Computed values

compound  space group  system  functional  remark  formation energy from the elements [eV per atom]
Cu2CrSiSe4  Pmn21  -  MACE-MPA-0 (machine-learned potential)  -  -0.3
Mg<sub>3</sub>Ni<sub>2</sub>In<sub>2</sub>  R-3m, rhombohedral  -  BEEF-vdW  -  -0.2
CsVCl6  C2/m  -  r2SCAN+SOC  -  -1.5
Si<sub>2</sub>GeC<sub>3</sub>  Cm, monoclinic  Cm ordering, 33% unlike pairs  PET-OMat-S (machine-learned potential)  -  0.0
CaHfN2  I41/amd  -  TM  doubtful: it includes the strain energy of another functional's geometry  -1.6
ZrTaS<sub>2</sub>Te<sub>2</sub>  P3m1, trigonal  -  rev-vdW-DF2  -  -1.0
In<sub>3</sub>Al<sub>2</sub>Ga<sub>2</sub>Sb<sub>2</sub>As<sub>5</sub>  Cm, monoclinic  -  DFT-PBEsol  -  -0.2
MgCdMo<sub>2</sub>O<sub>8</sub>  P2, monoclinic  -  DFT-PBEsol  -  -2.1
Sr<sub>4</sub>PdCuZn<sub>2</sub>  P-6m2, hexagonal  -  BEEF-vdW  -  -0.3
AgCu2Sn4  R-3m  -  mBEEF  doubtful: it includes the strain energy of another functional's geometry  0.0
BaMg<sub>2</sub>LaFe  Imma, orthorhombic  C2/m ordering  PET-OMat-S (machine-learned potential)  -  0.1
Al4N2PSb  R3m  -  rev-vdW-DF2  -  -0.6
Fe<sub>3</sub>Co<sub>4</sub>Ga  P4/mmm, tetragonal  -  BEEF-vdW  doubtful: it includes the strain energy of another functional's geometry  -0.1
TiAu2Ag6  C2/m  -  optPBE-vdW  doubtful: it includes the strain energy of another functional's geometry  0.0
V<sub>3</sub>FeCP<sub>2</sub>  P-62m, hexagonal  -  DFT-PBE  -  -0.6
RbAgF<sub>6</sub>  R-3, rhombohedral  -  PET-MAD-S 1.6+D3(BJ) (machine-learned potential)  -  -1.5
Ga<sub>5</sub>AlN<sub>4</sub>P<sub>2</sub>  R3, rhombohedral  -  revTPSS  doubtful: it includes the strain energy of another functional's geometry  -0.4
Sr2Hg2InGa5  C2  -  DFT (LDA)  doubtful: it includes the strain energy of another functional's geometry  -0.4
Mo<sub>2</sub>IrAg<sub>2</sub>Pt<sub>3</sub>  Pmm2, orthorhombic  -  DFT-r2SCAN  -  0.0
LaAg<sub>5</sub>  F-43m, cubic  -  PET-OMAD-S (machine-learned potential)  -  -0.2
Ca2HfMoO6  Fm-3m  -  rMS-RPBEl  doubtful: a missing or small moment may come from starting with too little spin, or none  -2.6
LiCo<sub>2</sub>SbSe<sub>4</sub>  I-42m, tetragonal  -  DFT-r2SCAN  -  -0.2
Ag<sub>5</sub>BiO<sub>5</sub>  C2/m, monoclinic  -  MACE-MPA-0 (machine-learned potential)  -  -0.4
CdSb<sub>4</sub>Te<sub>7</sub>  P-3m1, trigonal  -  r2SCAN+rVV10  -  -0.2